Computed values

WC run on MgO4Sr (C2), under biaxial strain of +1% in the (100) plane finished: hole effective mass (harmonic mean over directions) = 1.832 m₀
vdW-DF2 run on BMg3N3 (P4/mmm), +1.5% [001] uniaxial strain finished: total energy per atom referenced to zero strain = 1.802 meV atom⁻¹, uniaxial stress σ (positive in tension) = 3.382 GPa
r2SCAN0 run on C12H12N2Te2 (P-1), external pressure of 1 GPa finished: calculated minimum vertical band gap = 2.873 eV
HSE06 run on Ag2BiLaS4 (P2/m) finished: calculated band gap Eg = 1.34 eV
PBEsol run on Ag2HgS3SeSi (Cm) finished: incompressibility = 58 GPa
MS-PBEl run on Co2IrSi5Ti (P3m1) finished: calculated band gap Eg = 0.00 eV
r2SCAN+D3(BJ) run on BiOS2Sb (P4/nmm) finished: volume per atom = 20.7 Å3/atom
PET-OMat-S (machine-learned potential) run on Co8NiRh2 (C2/m) finished: formation enthalpy = 0.04 eV per atom
PET-OMat-S (machine-learned potential) run on B2CLaNi2 (I4/mmm) finished: highest phonon frequency at q = 0 for the cell used in the calculation = 1263 cm^-1
r2SCAN run on BaCrF6 (Fm-3m), on the lattice of SrCrF6 finished: maximum spin magnetic moment on a single atom = 1.738 Bohr magnetons
PBEsol run on Au3C6CsN6Pd (P312) finished: formation enthalpy = 0.37 eV per atom
HSE06+D3(BJ) run on Bi4Br2Ru (I4/m), under biaxial strain of +2% in the (110) plane (remark: doubtful: the cells may differ in a second way, such as a distortion that only some of them made, so their differences needn't come from the stated change) finished: calculated minimum vertical band gap = 1.178 eV
GLLB-SC run on AlBN2 (P-4m2), under biaxial strain of -1.5% in the (110) plane finished: electron effective mass m* = 0.45 m₀
MS0 run on SnGePb10 (P3m1) finished: formation enthalpy = 0.16 eV per atom
MACE-MPA-0 (machine-learned potential) run on K2PbMo2O8 (R-3m) finished: incompressibility = 30 GPa
rSCAN run on AlFeSe4Sr (P4/nbm), external pressure of 2 GPa finished: maximum spin magnetic moment on a single atom = 3.728 Bohr magnetons